Computed values

Crystal  Space group  Theory  Result
CaAg2ZnGa  Imm2  DFT-r2SCAN  per-atom electron population of the occupied Ga(4p) states 2.9; band center ε_4p − E_F of occupied Ga states -2.59 eV
C7H13NO4  Pc  r2SCAN+rVV10  per-atom electron population of the occupied N(2p) states 3.8; occupied N 2p band center relative to the valence band maximum -4.85 eV
Sc3CuGe3  C2/m  DFT-r2SCAN  per-atom electron population of the occupied Ge(4p) states 3.3; band center ε_4p − E_F of occupied Ge states -3.20 eV
Mn2AlSi  Pmmm  DFT-r2SCAN  per-atom electron population of the occupied Mn(3d) states 5.9; band center ε_3d − E_F of occupied Mn states -2.72 eV; per-atom electron population of the occupied Al(3p) states 2.4; band center ε_3p − E_F of occupied Al states -4.50 eV; per-atom electron population of the occupied Si(3p) states 3.1; band center ε_3p − E_F of occupied Si states -4.66 eV
Zn(AsF6)F  Imma  DFT-r2SCAN  per-atom electron population of the occupied F(2p) states 5.6; occupied F 2p band center relative to the valence band maximum -3.01 eV
BaIr2Al2  P4/nmm  DFT-r2SCAN  per-atom electron population of the occupied Ba(5p) states 5.9; band center ε_5p − E_F of occupied Ba states -12.98 eV; per-atom electron population of the occupied Ir(5d) states 8.4; band center ε_5d − E_F of occupied Ir states -2.48 eV; per-atom electron population of the occupied Al(3p) states 2.1; band center ε_3p − E_F of occupied Al states -3.41 eV
ScCuZnIn  F-43m  DFT-r2SCAN  per-atom electron population of the occupied Sc(3d) states 2.2; band center ε_3d − E_F of occupied Sc states -2.30 eV; per-atom electron population of the occupied Cu(3d) states 9.7; band center ε_3d − E_F of occupied Cu states -3.58 eV; per-atom electron population of the occupied Zn(3d) states 9.9; band center ε_3d − E_F of occupied Zn states -8.13 eV
URhGa5  P4/mmm  DFT-r2SCAN  per-atom electron population of the occupied U(6d) states 3.2; band center ε_6d − E_F of occupied U states -3.33 eV; per-atom electron population of the occupied U(5f) states 2.9; band center ε_5f − E_F of occupied U states -0.86 eV; per-atom electron population of the occupied Rh(4d) states 8.3; band center ε_4d − E_F of occupied Rh states -3.14 eV
Gd2Pd2O7 pyrochlore  -  DFT-r2SCAN  per-atom electron population of the occupied O(2p) states 4.8; occupied O 2p band center relative to the valence band maximum -2.77 eV
RbPbCuF6  Imma  r2SCAN+U  per-atom electron population of the occupied Rb(4p) states 6.0; occupied Rb 4p band center relative to the valence band maximum -8.27 eV; per-atom electron population of the occupied Pb(6s) states 1.9; occupied Pb 6s band center relative to the valence band maximum -4.59 eV; per-atom electron population of the occupied Pb(6p) states 0.6; occupied Pb 6p band center relative to the valence band maximum -3.46 eV
La2TaRh3Ge4  P-4m2  DFT-r2SCAN  per-atom electron population of the occupied La(5d) states 2.1; band center ε_5d − E_F of occupied La states -2.65 eV; per-atom electron population of the occupied La(4f) states 0.2; band center ε_4f − E_F of occupied La states -1.64 eV; per-atom electron population of the occupied Ta(5d) states 3.9; band center ε_5d − E_F of occupied Ta states -2.18 eV
Y6PdS4  Cmcm  DFT-r2SCAN  per-atom electron population of the occupied Y(4d) states 2.1; band center ε_4d − E_F of occupied Y states -3.06 eV; per-atom electron population of the occupied Pd(4d) states 9.2; band center ε_4d − E_F of occupied Pd states -3.33 eV; per-atom electron population of the occupied S(3p) states 4.6; band center ε_3p − E_F of occupied S states -5.41 eV
La2Pd4Pt2Si  I4/mmm  DFT-r2SCAN  per-atom electron population of the occupied La(5d) states 2.0; band center ε_5d − E_F of occupied La states -3.50 eV; per-atom electron population of the occupied La(4f) states 0.2; band center ε_4f − E_F of occupied La states -2.89 eV; per-atom electron population of the occupied Pd(4d) states 9.3; band center ε_4d − E_F of occupied Pd states -3.34 eV
Ni6Ge5  C2/m  DFT-r2SCAN  per-atom electron population of the occupied Ni(3d) states 8.9; band center ε_3d − E_F of occupied Ni states -2.34 eV; per-atom electron population of the occupied Ge(4s) states 1.5; band center ε_4s − E_F of occupied Ge states -9.46 eV; per-atom electron population of the occupied Ge(4p) states 2.9; band center ε_4p − E_F of occupied Ge states -4.54 eV
KAu4Sn2  I-4c2  DFT-r2SCAN  per-atom electron population of the occupied K(3p) states 6.0; band center ε_3p − E_F of occupied K states -14.89 eV; per-atom electron population of the occupied Au(5d) states 9.7; band center ε_5d − E_F of occupied Au states -4.62 eV; per-atom electron population of the occupied Sn(5s) states 1.6; band center ε_5s − E_F of occupied Sn states -7.48 eV
NbMnRh6  P4/mmm  DFT-r2SCAN  per-atom electron population of the occupied Nb(4d) states 4.0; band center ε_4d − E_F of occupied Nb states -3.16 eV; per-atom electron population of the occupied Mn(3d) states 5.5; band center ε_3d − E_F of occupied Mn states -2.82 eV; per-atom electron population of the occupied Rh(4d) states 8.2; band center ε_4d − E_F of occupied Rh states -2.84 eV